| formula | case | theory | remark | result |
|---|---|---|---|---|
| hydroxylated (1̄11) face of monoclinic-phase ZrO₂ bearing 4.5 bridging OH groups per square nanometer | N atom (bonded to 2 C and Hf, and to Zr of the surface; one of 2 alike) of intact adsorbed HfCp(NMe2)3, coverage 0.75 per nm² | r2SCAN+rVV10 | partly dissociated, with a bond stretched by over 18%; at best metastable, as a reacted form is lower; a bond of the surface opens | bond length N-C 1.48 Å; bond length N-Hf 2.23 Å; bond length N-Zr (to the surface) 2.43 Å; height above the adsorbate-free surface's top heavy atom 1.1 Å |
| hydroxylated (001) face of monoclinic-phase HfO₂ bearing 7.6 bridging OH groups per square nanometer | N atom (in C11H24HfN3; bonded to 2 C and Hf; accepting an H bond from O) of reacted HfCp(NMe2)3 (turned into C11H24HfN3 (with H from the slab, on Hf and O)), coverage 0.95 per nm² | r2SCAN+rVV10 | other products may be lower | bond length N-C 1.46 Å; bond length N-Hf 2.16 Å; hydrogen-bond length from H to its acceptor (accepted from O) 1.56 Å; height above the adsorbate-free surface's top heavy atom 2.2 Å |
| pristine Si₀.₅Ge₀.₅(100) with buckled dimers in a p(2×2) arrangement | N atom (bonded to 2 C and Hf; one of 2 alike) of intact adsorbed Hf(NMe2)4, coverage 0.82 per nm² | r2SCAN+rVV10 | one random arrangement of the alloy; a bond of the surface opens | bond length N-C 1.46 Å; bond length N-Hf 2.05 Å; height above the adsorbate-free surface's top heavy atom 3.3 Å |
| uncovered (111) face of platinum | N atom (in C6H18N3Si; bonded to 2 C and Si) of reacted SiH(NMe2)3 (split into C6H18N3Si (on Pt) and H (on Pt)), coverage 0.94 per nm² | r2SCAN+rVV10 | other products may be lower | bond length N-C 1.45 Å; bond length N-Si 1.72 Å; height above the adsorbate-free surface's top heavy atom 3.6 Å |
| bare Co(0001) | N atom (in C2H6N; bonded to 2 C, and to 2 Co of the surface) of the adsorbed product of the step Ti(NMe2)4 → Ti(NMe2)3* + NMe2*, coverage 1.19 per nm² | r2SCAN+rVV10 | the product may have lower forms | bond length N-C 1.46 Å; shortest bond length N-Co (to the surface) 2.01 Å; longest bond length N-Co (to the surface) 2.02 Å; height above the adsorbate-free surface's top heavy atom 1.7 Å |
| amorphous InGaZnO₄ with a surface OH density of 6.9 nm⁻² | N atom (bonded to 2 C and Si, and to Ga of the surface) of intact adsorbed SiH2(NEt2)2, coverage 0.43 per nm² | r2SCAN+rVV10 | one small patch, and a learned potential made the glass; the surface is metastable, as it has a lower form; at best metastable, as a reacted form is lower; a bond of the surface opens | bond length N-C 1.50 Å; bond length N-Si 1.99 Å; bond length N-Ga (to the surface) 1.99 Å; height above the adsorbate-free surface's top heavy atom 0.9 Å |
| uncovered (0001) face of titanium | N atom (in C4H10NSi; bonded to 2 C and Si) of reacted SiMe2(NMe2)2 (split into C4H10NSi (on Ti), 2 × H (on Ti) and C2H6N (on Ti)), coverage 0.84 per nm² | r2SCAN+rVV10 | other products may be lower | bond length N-C 1.45 Å; bond length N-Si 1.73 Å; height above the adsorbate-free surface's top heavy atom 3.7 Å |
| uncovered (111) face of copper | N atom (bonded to 2 C and Ge, and to Cu of the surface) of intact adsorbed Ge(NMe2)4, coverage 1.14 per nm² | r2SCAN+rVV10 | - | bond length N-C 1.48 Å; bond length N-Ge 1.90 Å; bond length N-Cu (to the surface) 2.29 Å; height above the adsorbate-free surface's top heavy atom 2.5 Å |
| F-terminated amorphous SiO₂ (4.1 F nm⁻²) | N atom (in C8H24MoN4; bonded to 2 C and Mo, and to Si of the surface) of reacted Mo(NMe2)4 (inserted into a surface Si-O bond), coverage 0.69 per nm² | r2SCAN+rVV10 | one small patch, and a learned potential made the glass; the surface is metastable, as it has a lower form; other products may be lower | bond length N-C 1.48 Å; bond length N-Mo 2.45 Å; bond length N-Si (to the surface) 1.74 Å; height above the adsorbate-free surface's top heavy atom 0.3 Å |
| Ge(100)-(2×1), with one H on each dimer atom | N atom (in C6H18N3Sn; bonded to 2 C and Sn; one of 3 alike) of the adsorbed product of the step Ge-H* + Sn(NMe2)4 → Ge-Sn(NMe2)3* + HNMe2, coverage 0.78 per nm² | r2SCAN+rVV10 | the product may have lower forms | bond length N-C 1.45 Å; bond length N-Sn 2.03 Å; height above the adsorbate-free surface's top heavy atom 3.9 Å |